Computed values

TaF₄(NH₂) → TaF₃(NH₂) + F (gas phase)
functional: ωB97M-V//ωB97X-D3(BJ)
remark: not checked against measurements
0 K bond dissociation energy: 6.22 eV

gas-phase dissociation Se(OH)(OiPr) → Se(OH) + OiPr
functional: r²SCAN-D4//ωB97X-D3(BJ)
remark: not checked against measurements
0 K bond dissociation energy: 2.36 eV

gas-phase dissociation YCl2(NHMe) → YCl(NHMe) + Cl
functional: B2GP-PLYP-D3(BJ)//ωB97X-D3(BJ)
remark: not checked against measurements
0 K bond dissociation energy: 5.35 eV

WO₂ + OH dissociation channel of the isolated WO₂(OH) molecule
functional: r²SCAN-D4//ωB97X-D3(BJ)
remark: not checked against measurements
0 K bond dissociation energy: 5.34 eV

gas-phase dissociation AsH2(NEt2) → AsH2 + NEt2
functional: r²SCAN-D4//ωB97X-D3(BJ)
remark: not checked against measurements
0 K bond dissociation energy: 1.95 eV

TiI₂ → TiI + I (gas phase)
functional: CCSD(T)//ωB97X-D3(BJ)
remark: not checked against measurements
0 K bond dissociation energy: 3.71 eV

W(NO) + CO dissociation channel of the isolated W(CO)(NO) molecule
functional: PBE0-D3(BJ)//ωB97X-D3(BJ)
remark: not checked against measurements; a ground state's spin is unsure
0 K bond dissociation energy: 1.76 eV

the gas-phase dissociation MgH(NHMe) → MgH + NHMe
functional: B2GP-PLYP-D3(BJ)//ωB97X-D3(BJ)
remark: not checked against measurements
0 K bond dissociation energy: 3.19 eV